Compound; Space group; Theory; Result
La1 Pt1; Fm-3m; PBEsol, quasi-harmonic to first order; "orientationally averaged linear TEC α at T = 300 K (GGA-PBEsol) 9.4 ppm/°C; average αL (PBEsol, 300–1000 K) 9.7 ppm/°C; mode-averaged Grüneisen parameter at 300 K calculated with the PBEsol functional 1.49; PBEsol thermal pressure coefficient at 300 K 2.36 MPa/K"
Zr6N; R-3; PBEsol, quasi-harmonic to first order; "orientationally averaged linear TEC α at T = 300 K (GGA-PBEsol) 6.3 ppm/°C; average αL (PBEsol, 300–1000 K) 7.0 ppm/°C; mode-averaged Grüneisen parameter at 300 K calculated with the PBEsol functional 1.12; PBEsol thermal pressure coefficient at 300 K 2.17 MPa/K"
Ge1 Ir4 Zn3; Im-3m; PBEsol, quasi-harmonic to first order; "orientationally averaged linear TEC α at T = 300 K (GGA-PBEsol) 9.9 ppm/°C; average αL (PBEsol, 300–1000 K) 10.3 ppm/°C; mode-averaged Grüneisen parameter at 300 K calculated with the PBEsol functional 2.45; PBEsol thermal pressure coefficient at 300 K 7.18 MPa/K"
CsCl-type LuPd; Pm-3m; PBEsol, quasi-harmonic to first order; "orientationally averaged linear TEC α at T = 300 K (GGA-PBEsol) 12.7 ppm/°C; average αL (PBEsol, 300–1000 K) 13.0 ppm/°C; mode-averaged Grüneisen parameter at 300 K calculated with the PBEsol functional 2.00; PBEsol thermal pressure coefficient at 300 K 4.24 MPa/K"
C14 Laves phase Na2Ba; -; PBEsol, quasi-harmonic to first order; "orientationally averaged linear TEC α at T = 300 K (GGA-PBEsol) 38.4 ppm/°C; mode-averaged Grüneisen parameter at 300 K calculated with the PBEsol functional 1.06; PBEsol thermal pressure coefficient at 300 K 1.00 MPa/K"
NaCl-type scandium phosphide; -; PBEsol, quasi-harmonic to first order; "orientationally averaged linear TEC α at T = 300 K (GGA-PBEsol) 9.3 ppm/°C; average αL (PBEsol, 300–1000 K) 10.2 ppm/°C; mode-averaged Grüneisen parameter at 300 K calculated with the PBEsol functional 1.41"
C1 Mo2 Si3 Ti3; P6_3/mcm; PBEsol, quasi-harmonic to first order; "orientationally averaged linear TEC α at T = 300 K (GGA-PBEsol) 6.5 ppm/°C; average αL (PBEsol, 300–1000 K) 7.4 ppm/°C; mode-averaged Grüneisen parameter at 300 K calculated with the PBEsol functional 1.49; PBEsol thermal pressure coefficient at 300 K 3.90 MPa/K"
Hf1 Pt6 Ti1; P4/mmm; PBEsol, quasi-harmonic to first order; "orientationally averaged linear TEC α at T = 300 K (GGA-PBEsol) 8.3 ppm/°C; average αL (PBEsol, 300–1000 K) 8.6 ppm/°C; mode-averaged Grüneisen parameter at 300 K calculated with the PBEsol functional 2.47; PBEsol thermal pressure coefficient at 300 K 6.47 MPa/K"
LaRhSb; Pnma; PBEsol, quasi-harmonic to first order; "orientationally averaged linear TEC α at T = 300 K (GGA-PBEsol) 12.0 ppm/°C; average αL (PBEsol, 300–1000 K) 12.3 ppm/°C; mode-averaged Grüneisen parameter at 300 K calculated with the PBEsol functional 2.05; PBEsol thermal pressure coefficient at 300 K 3.71 MPa/K"
Ca1 Mg1 Tl2; Fm-3m; PBEsol, quasi-harmonic to first order; "orientationally averaged linear TEC α at T = 300 K (GGA-PBEsol) 24.1 ppm/°C; mode-averaged Grüneisen parameter at 300 K calculated with the PBEsol functional 1.75; PBEsol thermal pressure coefficient at 300 K 2.79 MPa/K"
Ca1 Pt1 Si3; I4mm; PBEsol, quasi-harmonic to first order; "orientationally averaged linear TEC α at T = 300 K (GGA-PBEsol) 10.6 ppm/°C; average αL (PBEsol, 300–1000 K) 11.6 ppm/°C; mode-averaged Grüneisen parameter at 300 K calculated with the PBEsol functional 1.61; PBEsol thermal pressure coefficient at 300 K 3.46 MPa/K"
L10 MgIn; -; PBEsol, quasi-harmonic to first order; "orientationally averaged linear TEC α at T = 300 K (GGA-PBEsol) 26.2 ppm/°C; mode-averaged Grüneisen parameter at 300 K calculated with the PBEsol functional 1.93"
Al5 B4 Mo4 Ni3; Pmmm; PBEsol, quasi-harmonic to first order; "orientationally averaged linear TEC α at T = 300 K (GGA-PBEsol) 8.9 ppm/°C; average αL (PBEsol, 300–1000 K) 10.1 ppm/°C; mode-averaged Grüneisen parameter at 300 K calculated with the PBEsol functional 1.85; PBEsol thermal pressure coefficient at 300 K 5.48 MPa/K"
Ge2 Y2 Zn1; P4/mbm; PBEsol, quasi-harmonic to first order; "orientationally averaged linear TEC α at T = 300 K (GGA-PBEsol) 14.9 ppm/°C; average αL (PBEsol, 300–1000 K) 15.3 ppm/°C; mode-averaged Grüneisen parameter at 300 K calculated with the PBEsol functional 1.88; PBEsol thermal pressure coefficient at 300 K 3.67 MPa/K"
Ag1 Zn1; Pnma; PBEsol, quasi-harmonic to first order; "orientationally averaged linear TEC α at T = 300 K (GGA-PBEsol) 20.6 ppm/°C; mode-averaged Grüneisen parameter at 300 K calculated with the PBEsol functional 2.55"
H4 Hf1 Mg1; R-3m; PBEsol, quasi-harmonic to first order; "orientationally averaged linear TEC α at T = 300 K (GGA-PBEsol) 10.7 ppm/°C; average αL (PBEsol, 300–1000 K) 16.6 ppm/°C; mode-averaged Grüneisen parameter at 300 K calculated with the PBEsol functional 1.41"
Al1 Tc1 Ti2; Fm-3m; PBEsol, quasi-harmonic to first order; "orientationally averaged linear TEC α at T = 300 K (GGA-PBEsol) 8.4 ppm/°C; average αL (PBEsol, 300–1000 K) 9.1 ppm/°C; mode-averaged Grüneisen parameter at 300 K calculated with the PBEsol functional 1.68"
Ho1 La1 Zn2; Fm-3m; PBEsol, quasi-harmonic to first order; "orientationally averaged linear TEC α at T = 300 K (GGA-PBEsol) 12.3 ppm/°C; average αL (PBEsol, 300–1000 K) 12.8 ppm/°C; mode-averaged Grüneisen parameter at 300 K calculated with the PBEsol functional 1.20"
B4 Fe3 Ni2; Immm; PBEsol, quasi-harmonic to first order; "orientationally averaged linear TEC α at T = 300 K (GGA-PBEsol) 7.0 ppm/°C; average αL (PBEsol, 300–1000 K) 8.4 ppm/°C; mode-averaged Grüneisen parameter at 300 K calculated with the PBEsol functional 1.28; PBEsol thermal pressure coefficient at 300 K 4.84 MPa/K"
Al1 C1 N1 Si1; P3m1; PBEsol, quasi-harmonic to first order; "orientationally averaged linear TEC α at T = 300 K (GGA-PBEsol) 2.9 ppm/°C; average αL (PBEsol, 300–1000 K) 4.7 ppm/°C; mode-averaged Grüneisen parameter at 300 K calculated with the PBEsol functional 0.76; PBEsol thermal pressure coefficient at 300 K 1.76 MPa/K"
In4 Sb5 Zn1; I-4; PBEsol, quasi-harmonic to first order; "orientationally averaged linear TEC α at T = 300 K (GGA-PBEsol) 5.8 ppm/°C; average αL (PBEsol, 300–1000 K) 6.3 ppm/°C; mode-averaged Grüneisen parameter at 300 K calculated with the PBEsol functional 0.62"
Ca3 Mg1; Pm-3m; PBEsol, quasi-harmonic to first order; "orientationally averaged linear TEC α at T = 300 K (GGA-PBEsol) 23.3 ppm/°C; mode-averaged Grüneisen parameter at 300 K calculated with the PBEsol functional 1.24"
N2 Sr1 Ta1; R-3m; PBEsol, quasi-harmonic to first order; "orientationally averaged linear TEC α at T = 300 K (GGA-PBEsol) 10.0 ppm/°C; average αL (PBEsol, 300–1000 K) 11.3 ppm/°C; mode-averaged Grüneisen parameter at 300 K calculated with the PBEsol functional 2.18; PBEsol thermal pressure coefficient at 300 K 5.74 MPa/K"
Mg1 Tl1; R-3m; PBEsol, quasi-harmonic to first order; "orientationally averaged linear TEC α at T = 300 K (GGA-PBEsol) 29.2 ppm/°C; mode-averaged Grüneisen parameter at 300 K calculated with the PBEsol functional 1.99"
Ga1 Ge1 Sn8; I-4; PBEsol, quasi-harmonic to first order; "orientationally averaged linear TEC α at T = 300 K (GGA-PBEsol) 5.7 ppm/°C; average αL (PBEsol, 300–1000 K) 6.2 ppm/°C; mode-averaged Grüneisen parameter at 300 K calculated with the PBEsol functional 0.59; PBEsol thermal pressure coefficient at 300 K 0.74 MPa/K"
N2 Zn1 Zr1; P6_3/mmc; PBEsol, quasi-harmonic to first order; "orientationally averaged linear TEC α at T = 300 K (GGA-PBEsol) 4.0 ppm/°C; average αL (PBEsol, 300–1000 K) 5.2 ppm/°C; mode-averaged Grüneisen parameter at 300 K calculated with the PBEsol functional 0.84"
Al1 Cu1 Sc1; P-62m; PBEsol, quasi-harmonic to first order; "orientationally averaged linear TEC α at T = 300 K (GGA-PBEsol) 11.3 ppm/°C; average αL (PBEsol, 300–1000 K) 12.3 ppm/°C; mode-averaged Grüneisen parameter at 300 K calculated with the PBEsol functional 1.46"
Ir1 Te3 Zr3; P6_3/m; PBEsol, quasi-harmonic to first order; "orientationally averaged linear TEC α at T = 300 K (GGA-PBEsol) 5.8 ppm/°C; average αL (PBEsol, 300–1000 K) 5.9 ppm/°C; mode-averaged Grüneisen parameter at 300 K calculated with the PBEsol functional 0.48; PBEsol thermal pressure coefficient at 300 K 0.69 MPa/K"
Zr6CoSn2; P-62m; PBEsol, quasi-harmonic to first order; "orientationally averaged linear TEC α at T = 300 K (GGA-PBEsol) 8.5 ppm/°C; average αL (PBEsol, 300–1000 K) 8.9 ppm/°C; mode-averaged Grüneisen parameter at 300 K calculated with the PBEsol functional 1.52"
Pa1 Rh1 Sn1; F-43m; PBEsol, quasi-harmonic to first order; "orientationally averaged linear TEC α at T = 300 K (GGA-PBEsol) 9.1 ppm/°C; average αL (PBEsol, 300–1000 K) 9.4 ppm/°C; mode-averaged Grüneisen parameter at 300 K calculated with the PBEsol functional 2.07; PBEsol thermal pressure coefficient at 300 K 3.69 MPa/K"
Ba2 O3 Tl2; I2_13; PBEsol, quasi-harmonic to first order; "orientationally averaged linear TEC α at T = 300 K (GGA-PBEsol) 22.8 ppm/°C; mode-averaged Grüneisen parameter at 300 K calculated with the PBEsol functional 1.88; PBEsol thermal pressure coefficient at 300 K 3.56 MPa/K"
LiTi3N4; Cmmm; PBEsol, quasi-harmonic to first order; "orientationally averaged linear TEC α at T = 300 K (GGA-PBEsol) 9.5 ppm/°C; average αL (PBEsol, 300–1000 K) 11.4 ppm/°C; mode-averaged Grüneisen parameter at 300 K calculated with the PBEsol functional 2.03"